Formula	Case	Theory	Remark	Ir 4f7/2 binding energy (referenced to the Fermi level, calibrated to one measured line) [eV]	Iridium 4f7/2 core-electron binding energy shift (ΔCEBE) from the same level in the substrate [eV]
adsorbate-free Ir (111) facet	surface Ir atom (bonded to 9 Ir, and to Cl of the adsorbate; level with the adsorbate-free surface's top heavy atom; one of 4 alike) beside reacted SiMe2Cl2 (split into C2H6ClSi (on Ir) and Cl (on Ir)), surface coverage 0.98 nm⁻²	PBEsol ΔSCF on r²SCAN+rVV10 geometries	its lab check passed, but had no case like this; other products may be lower	60.45	-0.36